Simulation summary

(010)-oriented Mg₃Ga₂Al surface (#72), 21.3 Å film
functional: r²SCAN
remark: doubtful
work function: 3.56 eV

(100)-oriented PbO₂ surface (#62), 12.2 Å film
functional: GGA-PBEsol
work function: 6.95 eV

(110)-oriented Sc₃BiTe₂ surface (#139), 11.7 Å film
functional: r²SCAN
work function: 3.54 eV

ordered PdIn₀.₅Al₀.₅, (110) slab, about 9 Å thick
functional: GGA-PBEsol
work function: 4.67 eV

(110)-oriented Mg₃HfPd₄ surface (#123), 6.9 Å film
functional: WC
work function: 3.88 eV

(001)-oriented TiV surface (#129), 12.9 Å film
functional: DFT-LDA
work function: 3.72 eV

(11-20)-oriented TiCoSi₄ surface (#166), 7.2 Å film
functional: SCAN+rVV10
work function: 4.70 eV

(110)-oriented GaGe₂Bi surface (#122), 6.4 Å film
functional: HSE
remark: doubtful
work function: 4.59 eV

In₂Se, (001) slab, about 9 Å thick, with Tl for the outermost In
functional: WC
work function: 3.17 eV

(10-10)-oriented Sc₆PtSe₂ surface (#189), 19.4 Å film
functional: HSE12s
work function: 3.31 eV

LaRhAsO (P4/nmm), (100) surface, 8.2 Å film
functional: r²SCAN
work function: 3.59 eV

(110)-oriented HfMoSi₄ surface (#123), 9.1 Å film
functional: HSE
work function: 4.20 eV

BaMo3Te3, (0001) film, about 11 Å thick, with Ca for the outermost Ba
functional: HISS
work function: 3.49 eV

Ta4VMo, (110) film, about 9 Å thick, with Nb for the outermost V
functional: r²SCAN
work function: 4.81 eV

TaGa₂Al, (100) slab, about 11 Å thick ({110} on the underlying tetragonal axes), with Sn for the outermost Al
functional: r²SCAN
work function: 4.60 eV

(100)-oriented CaAu₂In₂ surface (#139), 6.5 Å film
functional: GGA-PBEsol
work function: 3.82 eV

(001)-oriented MgRhIn₂ surface (#63), 16.8 Å film
functional: MS-PBEl
work function: 3.81 eV

(100)-oriented VCr₇ surface (#139), 6.0 Å film
functional: r²SCAN
work function: 4.96 eV

(110)-oriented TiMnIrGe surface (#216), 8.4 Å film
functional: GGA-PBEsol
work function: 4.45 eV

La3Rh2In3 (P-62m), (10-10) surface, 19.8 Å film
functional: SCAN+rVV10
work function: 2.63 eV

(010)-oriented Ti₂Se₃ surface (#11), 3.5 Å film
functional: GGA-PBEsol
work function: 4.81 eV

(110)-oriented NbAu surface (#123), 10.0 Å film
functional: r²SCAN
work function: 4.29 eV

Ti2W (I4/mmm), (110) surface, 11.3 Å film
functional: HSE
work function: 4.68 eV

(100)-oriented CeZn₂Al₂ surface (#139), 4.2 Å film
functional: r²SCAN
remark: doubtful
work function: 3.95 eV